[r2SCAN-D4/SMD//B3LYP-D4] the aqueous cleavage of the Y-O bond of YCl2(H2O)-OY(OH)2(H2O) (a cluster model of Y2O3) by HCl, 3 further explicit waters, etchant at 1 mol/L, its parts already together, a path on which the metal first binds the new group (remark: this method missed its lab check; the change with temperature is unreliable; the metal has fewer neighbors than in many solids, so may react far more easily than its film; the metal may hold too few waters; ωB97M-V's barriers on metals are below measured ones; forms with a further bridge, which can be much lower, were left out): log10 of the Eyring rate per bond in s⁻¹ (80 °C, 1 mol/L of preassociated etchant) = 3.5
[DD-r2SCAN] diamond cubic Si in Fd-3m, C on Si's site next to a vacancy of Si, in the lowest form on its migration path (remark: a rival form or path lies close; the same calculation in r2SCAN missed its lab check): relaxation volume (charge -1, Fermi level at the valence band top) = -31.5 Å³, relaxation volume (charge -1, Fermi level at the conduction band bottom) = -28.8 Å³
[r2SCAN+rVV10 with PBEsol's Born charges and ε∞] rutile TiO2 with 2 In for Ti and 2 Sb for Ti in 8 formula units, lowest arrangement found, stress-free, space group C2/m, the ideal rutile cell's axes a ≤ b, single domain at 0 K and fixed strain (remark: this method missed its lab check; functionals disagree on whether it's polar; undoped rutile TiO2 comes out much too soft): permittivity between fields of ±1 MV/cm (along c) = 223, polarization induced by 1 MV/cm (along c) = 19.68 μC/cm², energy density stored at 1 MV/cm (along c) = 4.49 J/cm³
[HSE06] 4H-SiC in P63mc, vacancy-assisted diffusion of substitutional B on Si sites, path: the lowest for long-range travel within one plane, charge 0 (remark: a rival form or path lies close; the supercell may bias an open shell's anisotropy; not checked against measurements): slope of the migration barrier with tensile biaxial strain in the (001) plane = -288 meV/%, slope of the migration barrier with tensile strain under uniaxial stress along [100] (minimum over orientations) = -249 meV/%, slope of the migration barrier with tensile strain under uniaxial stress along [100] (maximum over orientations) = -45 meV/%